{"formula": "Σ97 (5 5 12)[1-10] symmetric tilt grain boundary in bcc W", "xc": "PBEsol+SOC + Landauer transport", "remark": "the same calculation in r2SCAN missed its lab check", "RA [fΩ m²]": 1.38, "average electron reflection coefficient [%]": 52.2, "areal Landauer conductance [×10¹⁵ S/m²]": 0.3781}